Relaxed structures from a DFT study of Sb on Ge's site next to interstitial H in Ge (Fd-3m); at the measured lattice

They can include metastable forms, forms that only their symmetry keeps from distorting, and reference structures, such as a clean host or a free molecule. Many lattices were held, and may come from another functional. Learned potentials proposed many of the starting structures, and made any amorphous part.

A supercell with the defect (215 Ge, 1 H and 1 Sb atoms), relaxed in r2SCAN:
217
Lattice="-16.9712 0.0001 0 -0.0001 16.9732 0 0 0 -16.9735" pbc="T T T"
Ge -16.255 0.698 -16.283
Ge -10.594 0.698 -16.272
Ge -4.956 0.698 -16.268
Ge -13.374 3.51 -16.328
Ge -7.776 3.534 -16.268
Ge -2.131 3.546 -16.283
Ge -16.29 6.427 -16.328
Ge -10.592 6.369 -16.27
Ge -4.948 6.364 -16.265
Ge -13.432 9.209 -16.27
Ge -7.775 9.196 -16.267
Ge -2.131 9.207 -16.271
Ge -16.266 12.026 -16.268
Ge -10.605 12.026 -16.267
Ge -4.954 12.024 -16.266
Ge -7.778 14.848 -16.266
Ge -2.131 14.846 -16.268
Ge -13.437 14.853 -16.265
Ge -12.001 2.115 -14.86
Ge -6.363 2.119 -14.855
Ge -0.776 2.053 -14.917
Ge -9.184 4.952 -14.853
Ge -11.994 7.807 -14.869
Ge -6.362 7.781 -14.854
Ge -0.714 7.8 -14.86
Ge -14.848 10.618 -14.853
Ge -9.188 10.614 -14.855
Ge -3.542 10.614 -14.851
Ge -12.019 13.439 -14.854
Ge -6.377 13.424 -14.852
Ge -0.71 13.438 -14.855
Ge -3.574 16.228 -14.855
Ge -9.187 16.26 -14.851
Ge -3.54 4.947 -14.848
Ge -14.854 16.261 -14.848
Sb -14.983 4.818 -14.72
Ge -2.169 0.66 -13.457
Ge -13.419 0.698 -13.447
Ge -7.777 0.704 -13.436
Ge -10.6 3.537 -13.439
Ge -4.957 3.529 -13.43
Ge -13.374 6.427 -13.411
Ge -7.776 6.367 -13.435
Ge -2.131 6.382 -13.447
Ge -16.263 9.201 -13.439
Ge -10.595 9.206 -13.435
Ge -4.957 9.198 -13.435
Ge -13.434 12.026 -13.435
Ge -7.785 12.016 -13.434
Ge -2.125 12.024 -13.436
Ge -16.271 14.845 -13.43
Ge -10.604 14.844 -13.435
Ge -4.975 14.827 -13.435
Ge -16.73 3.07 -12.971
Ge -14.784 2.053 -11.954
Ge -9.189 2.121 -12.023
Ge -3.536 2.121 -12.022
H -0.686 2.144 -12.045
Ge -12.001 4.959 -12.016
Ge -6.363 4.954 -12.02
Ge -0.776 5.016 -11.954
Ge -14.842 7.8 -12.016
Ge -9.186 7.785 -12.024
Ge -3.542 7.787 -12.022
Ge -12.016 10.615 -12.024
Ge -6.366 10.612 -12.021
Ge -0.708 10.612 -12.023
Ge -14.847 13.438 -12.02
Ge -9.189 13.435 -12.021
Ge -3.539 13.436 -12.021
Ge -12.014 16.259 -12.022
Ge -6.366 16.263 -12.021
Ge -0.708 16.266 -12.022
Ge -16.245 0.66 -10.561
Ge -10.606 0.706 -10.607
Ge -4.953 0.708 -10.609
Ge -13.418 3.546 -10.599
Ge -7.777 3.535 -10.605
Ge -2.169 3.556 -10.561
Ge -16.254 6.382 -10.599
Ge -10.594 6.37 -10.599
Ge -4.956 6.367 -10.599
Ge -13.43 9.207 -10.599
Ge -7.779 9.198 -10.605
Ge -2.123 9.195 -10.607
Ge -16.265 12.024 -10.605
Ge -10.603 12.022 -10.605
Ge -4.952 12.021 -10.605
Ge -13.434 14.846 -10.599
Ge -2.121 14.848 -10.609
Ge -7.781 14.85 -10.605
Ge -12.014 2.121 -9.187
Ge -6.366 2.12 -9.19
Ge -0.708 2.121 -9.194
Ge -14.854 4.947 -9.189
Ge -9.187 4.949 -9.188
Ge -3.574 4.954 -9.156
Ge -12.019 7.782 -9.193
Ge -6.368 7.784 -9.194
Ge -0.708 7.787 -9.187
Ge -14.851 10.614 -9.188
Ge -9.191 10.61 -9.193
Ge -3.537 10.607 -9.192
Ge -12.017 13.434 -9.194
Ge -6.363 13.439 -9.194
Ge -0.709 13.436 -9.19
Ge -14.847 16.228 -9.156
Ge -9.194 16.265 -9.193
Ge -3.532 16.27 -9.197
Ge -13.434 0.698 -7.774
Ge -7.781 0.704 -7.778
Ge -2.121 0.708 -7.776
Ge -16.271 3.529 -7.772
Ge -10.603 3.534 -7.772
Ge -4.975 3.534 -7.755
Ge -13.437 6.364 -7.781
Ge -7.778 6.365 -7.776
Ge -2.131 6.367 -7.774
Ge -16.267 9.198 -7.772
Ge -10.606 9.195 -7.778
Ge -4.952 9.192 -7.777
Ge -13.436 12.024 -7.775
Ge -7.778 12.023 -7.779
Ge -2.125 12.02 -7.778
Ge -16.266 14.827 -7.755
Ge -10.609 14.849 -7.777
Ge -4.948 14.854 -7.782
Ge -14.847 2.119 -6.366
Ge -9.189 2.12 -6.363
Ge -3.539 2.12 -6.363
Ge -12.019 4.953 -6.367
Ge -6.377 4.951 -6.352
Ge -0.71 4.954 -6.366
Ge -14.848 7.782 -6.367
Ge -9.19 7.782 -6.367
Ge -3.536 7.784 -6.362
Ge -12.019 10.611 -6.367
Ge -6.363 10.61 -6.366
Ge -0.709 10.612 -6.363
Ge -14.85 13.424 -6.352
Ge -9.191 13.438 -6.366
Ge -3.536 13.439 -6.367
Ge -12.017 16.266 -6.362
Ge -6.363 16.266 -6.367
Ge -0.709 16.263 -6.363
Ge -16.265 0.704 -4.952
Ge -10.603 0.704 -4.95
Ge -13.434 3.534 -4.954
Ge -2.125 3.535 -4.952
Ge -16.266 6.367 -4.954
Ge -10.605 6.365 -4.954
Ge -4.954 6.365 -4.952
Ge -13.435 9.196 -4.954
Ge -7.778 9.194 -4.951
Ge -2.125 9.198 -4.95
Ge -10.607 12.023 -4.951
Ge -4.951 12.023 -4.951
Ge -13.436 14.848 -4.952
Ge -7.778 14.85 -4.951
Ge -4.952 0.704 -4.949
Ge -7.785 3.533 -4.945
Ge -16.268 12.017 -4.944
Ge -2.125 14.85 -4.949
Ge -12.015 2.123 -3.543
Ge -6.366 2.12 -3.54
Ge -0.708 2.121 -3.54
Ge -3.542 4.949 -3.542
Ge -14.848 4.952 -3.545
Ge -9.188 4.954 -3.541
Ge -12.014 7.786 -3.546
Ge -6.362 7.782 -3.539
Ge -0.706 7.785 -3.543
Ge -14.847 10.614 -3.541
Ge -9.19 10.611 -3.539
Ge -3.537 10.61 -3.538
Ge -12.019 13.439 -3.539
Ge -6.363 13.438 -3.538
Ge -0.709 13.435 -3.54
Ge -14.851 16.26 -3.542
Ge -9.191 16.265 -3.538
Ge -3.537 16.264 -3.535
Ge -13.43 0.698 -2.135
Ge -7.779 0.704 -2.126
Ge -2.123 0.706 -2.123
Ge -16.263 3.537 -2.129
Ge -10.595 3.534 -2.134
Ge -4.957 3.533 -2.125
Ge -13.432 6.369 -2.137
Ge -7.775 6.365 -2.124
Ge -2.13 6.37 -2.135
Ge -16.266 9.206 -2.134
Ge -10.605 9.196 -2.124
Ge -4.952 9.195 -2.123
Ge -13.435 12.026 -2.124
Ge -7.779 12.023 -2.122
Ge -2.125 12.022 -2.126
Ge -16.267 14.845 -2.125
Ge -10.606 14.85 -2.123
Ge -4.952 14.849 -2.12
Ge -14.842 2.115 -0.728
Ge -9.186 2.123 -0.713
Ge -3.543 2.12 -0.715
Ge -11.994 4.968 -0.735
Ge -6.362 4.953 -0.709
Ge -0.714 4.959 -0.728
Ge -14.832 7.807 -0.735
Ge -9.183 7.786 -0.714
Ge -3.537 7.782 -0.71
Ge -12.015 10.618 -0.714
Ge -6.362 10.611 -0.71
Ge -0.707 10.615 -0.713
Ge -14.848 13.44 -0.709
Ge -9.191 13.439 -0.71
Ge -3.536 13.434 -0.712
Ge -12.019 16.265 -0.71
Ge -6.368 16.266 -0.712
Ge -0.709 16.259 -0.715
